Simulation summary

Formula  Space group  System  Functional  Remark  Substitutional energy [eV]
Ti$_{2}$Co  Fd-3m, #227  Bi$_{\mathrm{Ti}}$ center (6-fold site), 1/16 substitution  LDA  doubtful: it includes the strain energy of another functional's geometry  0.9
CaIr$_{2}$Sn$_{2}$  Cmme, #67  Sr$_{\mathrm{Ca}}$ center, 1/6 substitution  HSE06  doubtful: it includes the strain energy of another functional's geometry  0.0
chalcostibite CuSbS$_{2}$  -  Pd$_{\mathrm{Cu}}$ center, 1/8 substitution  r²SCAN+D3(BJ)  -  1.0
CrZn$_{6}$  I4/mmm, #139  Al$_{\mathrm{Zn}}$ center (site 1 of 2), 1/24 substitution  PBEsol  -  -0.5
CdSiP$_{2}$ chalcopyrite  -  Pt$_{\mathrm{Cd}}$ center, 1/10 substitution  PBEsol  -  0.2
full-Heusler MnCo$_{2}$Al  -  Fe$_{\mathrm{Mn}}$ center, 1/8 substitution  MACE-MPA-0 (machine-learned potential)  -  0.2
C15 ZrCo$_{2}$  -  Hf$_{\mathrm{Zr}}$ center, 1/8 substitution  optB88-vdW  doubtful: it includes the strain energy of another functional's geometry  -0.1
Sc3BSn  R-3m  Sb substituting for Sn, 1 in 7  r²SCAN+rVV10  -  -0.5
CaCuAs  P6$_{3}$/mmc, #194  Ge$_{\mathrm{As}}$ center, 1/8 substitution  PET-OMat-S (machine-learned potential)  -  1.1
CaAu$_{2}$Al  Pnma, #62  Zn$_{\mathrm{Al}}$ center, 1/8 substitution  PBEsol  -  0.4
InSb-IV  Cmcm, #63  Hf$_{\mathrm{In}}$ center (site 1 of 2), 1/12 substitution  r²SCAN  -  0.1
6H-BaFeO$_{3}$  -  Re$_{\mathrm{Fe}}$ center (site 1 of 2), 1/6 substitution  mBEEF  doubtful: it includes the strain energy of another functional's geometry  -1.1
Y$_{3}$Rh$_{3}$In$_{2}$  P6$_{3}$/mcm, #193  Ag$_{\mathrm{In}}$ center, 1/8 substitution  r²SCAN+D3(BJ)  doubtful: it includes the strain energy of another functional's geometry  0.9
thortveitite-type Ca$_{2}$As$_{2}$O$_{7}$  C2/m, #12  P$_{\mathrm{As}}$ center, 1/6 substitution  WC  doubtful: it includes the strain energy of another functional's geometry  -4.4
Ca$_{2}$RuZn$_{3}$  R-3m, #166  Eu$_{\mathrm{Ca}}$ center, 1/8 substitution  PBEsol  -  -0.1
HfRhNiZn  I-4m2  Mo substituting for Hf, 1 in 8  MACE-MPA-0 (machine-learned potential)  -  1.9